Calculated properties

## 4H-SiC(0001) with all other sites capped by H, reaction B(CH3)3(g) → B(CH3)2* + CH3* (dissociative adsorption) at two neighbouring top atoms (bare Si and bare Si), in-plane supercell area 0.98 nm²
r2SCAN+rVV10 results
Bader atomic charge Q(B) of the reacting atom in the transition-state structure: 1.34 e
Bader atomic charge Q(C) of the reacting atom in the transition-state structure: -0.77 e

## amorphous Si3N4 with 4.3 NH2 and 4.3 NH per nm², reaction N-H* + HBpin → N-B(pin)* + H2 (HBpin = pinacolborane), 1.16 nm² cell
r2SCAN+rVV10 results
remark: one patch of a glass that a learned potential made; the slab has a lower form
Bader atomic charge of the B atom taking part in the reaction, at the transition state: 2.30 e

## amorphous SiO2 with 4.1 OH/nm², reaction O-[C6H12BO2]* + MoO2Cl2 → O-MoOCl2(O[C6H12BO2])* at a full inhibitor layer of pinacolborane (bound by HBpin + H* → BC6H12O2* + H2; 2.8 per nm²), in-plane cell area 1.45 nm²
r2SCAN+rVV10 results
remark: an unconfirmed saddle; one patch of a glass that a learned potential made; the reference layer relaxed to a lower form; the slab has a lower form
Bader atomic charge of the B atom taking part in the reaction, at the transition state: 2.40 e
Bader atomic charge of the Mo atom taking part in the reaction, at the transition state: 2.56 e